First-principles data

Compound	System	Functional	Remark	Result
•Si≡O_3 centre near the polar-face 4H-SiC/SiO<sub>2</sub> interface	4.6 Å into the amorphous SiO2 from interface 1, the Si face, (0001), of 4H-SiC against SiO2, total charge 0, reaction: Si-H + HCl → Si-Cl + H2	HSE06 hybrid DFT	one path at one site in one model; an end point may not be fully relaxed; the products have a lower arrangement; not checked against measurements	reverse barrier 2.28 eV; reaction energy (final less initial state) -0.66 eV
Si(100)-(2×1), with one F on each dimer atom	etch step (*Ge)SiF3 + HF(g) → *GeH + SiF4(g) (HF breaking the last Si-Ge back bond; once the site has reacted with 2 F2; Ge in place of two of the site's Si neighbours), 1.18 nm² cell	RPBE//r2SCAN+rVV10	r2SCAN+rVV10 missed its lab check on barriers; a barrierless path may exist; a higher saddle may lie on the way; a lower path may exist; other bonds change too; the saddle covers only a later part of the step; the saddle covers only part of the step	reverse barrier (from the adsorbed products) 2.15 eV
OH-terminated α-cristobalite SiO<sub>2</sub>(101), 4.9 single SiOH/nm²	reaction O-GaMe2* → O-Ga(CH2)* + CH4 (hydrogen transfer between ligands; following O-H* + GaMe3 → O-GaMe2* + CH4; the grafted Ga is bonded to one O and one OH of the surface), 1.63 nm² supercell	r2SCAN+rVV10	not checked against measurements; a lower path may exist; other bonds change too	reverse barrier (from the adsorbed products) 4.16 eV
bare m-HfO<sub>2</sub>(-111) surface	etch step *HfBr + HBr(g) → *HfBr-Br + H (on 1 O) (HBr splitting its H-Br bond; once the site has reacted with 1 HBr), 1.31 nm² supercell	HSE06-D3(BJ)//r2SCAN+rVV10	not checked against measurements; the product isn't quite the equation's; the saddle may be that of another motion	reverse barrier (from an intermediate) 0.79 eV
clean (001) surface of germanium with 2×1 periodicity	reaction BH3(g) → BH2* + H* (dissociative adsorption; BH2 goes to the Ge atom and H to the Si atom) at the two atoms of one dimer (bare Ge and bare Si), 2.56 nm² supercell	r2SCAN+rVV10	this method missed its lab check on barriers; other bonds change too	reverse barrier 0.26 eV
Si dangling bond back-bonded to three Si atoms near the SiO<sub>2</sub>/Si(001) interface (model 3)	0.8 Å into the Si from interface 2, total charge 0, reaction: Si• + H2 → Si-H + H	HISS	one path at one site in one model; the end is hardly a minimum; the same calculation in HSE06 missed its lab check	reverse barrier 0.03 eV; reaction energy (final less initial state) 1.02 eV
a Si dangling bond (backed by two Si and one O) near the interface of HfO2/SiO2 on Si(001)	0.6 Å into the Si from interface 1, the upper (001) face of Si against SiO2, total charge 0, reaction: Si-H → bare Si + H in a nearby bond	HSE06 hybrid DFT	one path at one site in one model; the products have a lower arrangement; this method missed its lab check	reverse barrier 0.68 eV; reaction energy (final less initial state) 2.41 eV
regular Si-O bond near the interface of SiO2 on Si0.75Ge0.25(001) strained to Si	0.6 Å into the Si0.75Ge0.25 from interface 1, total charge 0, reaction: Si-O + H2O → Si-OH + H-O	HISS	one path at one site in one model; the products have a lower arrangement; not checked against measurements	reverse barrier 0.33 eV; reaction energy (final less initial state) 1.38 eV